First-principles data

1. pristine iridium (111) substrate, surface Ir atom (bonded to H and 9 Ir; level with the adsorbate-free surface's top heavy atom; one of 6 alike) beside reacted RuCp2 (split into C10H8Ru (on Ir) and 2 × H (on Ir)), at a coverage of 0.98/nm²: r2SCAN ΔSCF on r2SCAN+rVV10 geometries (remark: its lab check passed, but had no case like this; other products may be lower) core-level Ir 4f7/2 binding energy (from the Fermi level, calibrated to one measured line) 60.33 eV, core-level Ir 4f7/2 binding-energy shift (relative to the substrate's own line) -0.48 eV, initial-state part of the Ir 4f7/2 shift (relative to the substrate's own line) -0.49 eV, final-state (screening) part of the Ir 4f7/2 shift (relative to the substrate's own line) 0.01 eV